First-principles data

W atom adsorbed on the Si/W-terminated C11b-WSi2(103) surface, ideal bulk-truncated surface; DFT (r2SCAN) (remark: not checked against measurements; its lowest form is W on Si's site plus Si adatom; this ideal face wouldn't be stable in equilibrium; may not be converged with the cell's size); effective formation energy, measured from the perfectly stoichiometric bulk crystal at 300 °C 1.81 eV
Zr adatom on the Si-terminated C49 ZrSi2(110) surface, surface reconstructed within the as-cleaved cell, lowest-energy structure found; DFT-PBEsol (remark: not checked against measurements; its lowest form is Si vacancy plus Zr on Si's site plus 2 × Si adatom; this form of the face wouldn't be stable in equilibrium); effective formation energy, measured from the perfectly stoichiometric bulk crystal at 300 °C 0.83 eV